- CrB-type SrSi, ε_biax = +2.4% in the (100) plane: PET-OMAD-S (machine-learned potential) E(ε) − E(0) 7.977 meV/atom, average in-plane normal stress (+ tensile, − compressive) 1.849 GPa
- alpha-quartz SiO2 (P3221), +1% biaxial strain in the (0001) plane: PBEsol+D3(BJ)-ATM E(ε) − E(0) 0.655 meV/atom, average in-plane normal stress (+ tensile, − compressive) 0.829 GPa
- BaSrTi2O6 (Fm-3m), +3% biaxial strain in the (001) plane, other dimensions held: LDA (remark: doubtful) E(ε) − E(0) 27.95 meV/atom
- Ag₂Nb₃S₆Te (No. 38), ε_biax = +3% in the (001) plane: PET-OMAD-S (machine-learned potential) E(ε) − E(0) 17.54 meV/atom, average in-plane normal stress (+ tensile, − compressive) 4.635 GPa
- MnAu (C2/m), -0.5% biaxial strain in the (100) plane: PBEsol (remark: doubtful: a label or description may not fit the structure that was computed) E(ε) − E(0) 1.013 meV/atom, average in-plane normal stress (+ tensile, − compressive) -1.673 GPa
- anatase TiO2 (I41/amd), +0.75% biaxial strain in the (001) plane: GFN1-xTB (tight binding) E(ε) − E(0) 0.769 meV/atom, average in-plane normal stress (+ tensile, − compressive) 1.564 GPa
- ordered Si₀.₁₂₅Ge₀.₈₇₅ (No. 215), ε_biax = -1% in the (110) plane: GFN1-xTB (tight binding) E(ε) − E(0) 2.031 meV/atom, average in-plane normal stress (+ tensile, − compressive) -1.344 GPa
- Pb₅Ge₃O₈ (No. 8), ε_biax = -3% in the (010) plane: rev-vdW-DF2 E(ε) − E(0) 7.163 meV/atom, average in-plane normal stress (+ tensile, − compressive) -2.314 GPa
- SiC₂ (No. 164), ε_biax = -1% in the (0001) plane: PET-OMAD-S (machine-learned potential) E(ε) − E(0) 3.325 meV/atom, average in-plane normal stress (+ tensile, − compressive) -5.924 GPa
- PdAu intermetallic (No. 166), ε_biax = -1.5% in the (101̄0) plane: EAM (force field) E(ε) − E(0) 4.130 meV/atom, average in-plane normal stress (+ tensile, − compressive) -2.821 GPa
- lead magnesium tin sulfide (Pb₃MgSnS₅) (No. 107), ε_biax = +3% in the (100) plane: PBEsol E(ε) − E(0) 11.46 meV/atom, average in-plane normal stress (+ tensile, − compressive) 2.353 GPa
- sphalerite ZnTe, +2.25% biaxial strain parallel to (001), zero out-of-plane strain: SCAN E(ε) − E(0) 8.955 meV/atom, average in-plane normal stress (+ tensile, − compressive) 2.312 GPa
- ordered Sn₀.₂₅Ge₀.₇₅ (No. 8), +3% [001]/[100] shear strain: SevenNet-l3i5 (machine-learned potential) E(ε) − E(0) 1.390 meV/atom, σ_shear 0.555 GPa
- wurtzite AlAs (P63mc), -1.2% uniaxial strain along [11-20]: PET-MAD-S 1.6 (machine-learned potential) E(ε) − E(0) 1.105 meV/atom, applied uniaxial stress (σ > 0 for tension) -1.319 GPa
- ordered NiSi₀.₂₅Ge₀.₇₅ (No. 6), +2% biaxial strain parallel to (001), zero out-of-plane strain: PBE (remark: doubtful) E(ε) − E(0) 10.51 meV/atom
- ordered LiTa₀.₅Nb₀.₅O₃ (No. 146), +3% strain applied along the [0001] axis: PET-OMAD-S (machine-learned potential) E(ε) − E(0) 5.941 meV/atom, applied uniaxial stress (σ > 0 for tension) 5.993 GPa
- wurtzite AlSb, +2.4% biaxial strain parallel to (0001), zero out-of-plane strain: PBEsol E(ε) − E(0) 13.11 meV/atom, average in-plane normal stress (+ tensile, − compressive) 2.866 GPa
- sodium platinum oxide (Na₂PtO₃) (No. 70), ε_biax = -2% in the (001) plane: PET-MAD-S 1.6 (machine-learned potential) E(ε) − E(0) 5.946 meV/atom, average in-plane normal stress (+ tensile, − compressive) -4.427 GPa
- MgCdSn2O6 (R3), +3.6% shear strain between [11-20] and [0001]: PBE E(ε) − E(0) 2.205 meV/atom, σ_shear 1.534 GPa
- KBa₄Sb₃O (No. 140), ε_biax = -0.75% in the (010) plane: SevenNet-l3i5 (machine-learned potential) E(ε) − E(0) 0.544 meV/atom, average in-plane normal stress (+ tensile, − compressive) -0.305 GPa
- Y2ScAlN4 (R-3m), +1% biaxial strain in the (10-10) plane: LDA E(ε) − E(0) 2.816 meV/atom, average in-plane normal stress (+ tensile, − compressive) 3.781 GPa
- PtPdNi2Ge4 (Pm), -2% uniaxial strain along [001]: MACE-MPA-0 (machine-learned potential) E(ε) − E(0) 1.676 meV/atom, applied uniaxial stress (σ > 0 for tension) -1.742 GPa
- Hf3CN2 (C2/m), -3% biaxial strain in the (001) plane, other dimensions held: PET-MAD-S 1.6 (machine-learned potential) E(ε) − E(0) 43.96 meV/atom, average in-plane normal stress (+ tensile, − compressive) -21.79 GPa
- Mo₂ReS₅Se, atomically thin sheet, under an in-plane biaxial strain of +1.6%: CHGNet 0.3.0 (machine-learned potential) E(ε) − E(0) 5.797 meV/atom, mean normal membrane stress (tension positive) 1.826 N/m